Crystal; Theory; Result
Pd (111) on top of Na₃As (0001); r²SCAN+rVV10; "minimum atom–atom distance between film and substrate 2.38 Å; interface dipole barrier 3.38 eV"
K (111) on top of hexagonal BN (0001); r²SCAN+rVV10; "minimum atom–atom distance between film and substrate 3.40 Å; interface dipole barrier 0.67 eV"
RuAl (110) on top of SiO₂ (100) (P4₁2₁2); r²SCAN+rVV10; minimum atom–atom distance between film and substrate 1.84 Å
I4/mmm WSi2(001) on Fm-3m NaBr(100); r²SCAN+rVV10; "minimum atom–atom distance between film and substrate 2.79 Å; interface dipole barrier 0.71 eV"
TbMg (100) on top of cubic GeTe (100); r²SCAN+rVV10; "minimum atom–atom distance between film and substrate 2.65 Å; interface dipole barrier -1.48 eV"
Hf (0001) on top of ZnGeAs₂ (101); r²SCAN+rVV10; "minimum atom–atom distance between film and substrate 2.61 Å; interface dipole barrier 0.20 eV"
ScRh₃ (110) on top of ZnGeAs₂ (110); r²SCAN+rVV10; "minimum atom–atom distance between film and substrate 2.32 Å; interface dipole barrier -0.40 eV"
R-3 Mo3Te4(10-11) on R-3 ZnPtF6(01-12); r²SCAN+rVV10; "minimum atom–atom distance between film and substrate 2.15 Å; interface dipole barrier -1.44 eV"
R-3 ZnPdF6(0001) on Fd-3m Si(111); r²SCAN+rVV10; minimum atom–atom distance between film and substrate 1.60 Å
Mo (111) on top of Cu₂HgSiSe₄ (010); r²SCAN+rVV10; "minimum atom–atom distance between film and substrate 2.42 Å; interface dipole barrier -0.84 eV"
P-3m1 PdTe2(0001) on Pnnm RuAs2(010); r²SCAN+rVV10; "minimum atom–atom distance between film and substrate 2.64 Å; interface dipole barrier -0.06 eV"
F-43m NiMnSb(111) on P63/mmc WS2(0001); r²SCAN+rVV10; "minimum atom–atom distance between film and substrate 2.41 Å; interface dipole barrier -0.93 eV"
TiO (201) on top of BaCu₄S₃ (011); r²SCAN+rVV10; "minimum atom–atom distance between film and substrate 1.97 Å; interface dipole barrier -1.23 eV"
Pm-3m TmAu(110) on Pm-3m CsBr(110); r²SCAN+rVV10; "minimum atom–atom distance between film and substrate 3.01 Å; interface dipole barrier 2.03 eV"
HfSiS (001) on top of InSe (0001) (P6̄m2); r²SCAN+rVV10; "minimum atom–atom distance between film and substrate 3.57 Å; interface dipole barrier 0.02 eV"
HfSi (110) on top of GaAs (100); r²SCAN+rVV10; "minimum atom–atom distance between film and substrate 2.31 Å; interface dipole barrier -1.51 eV"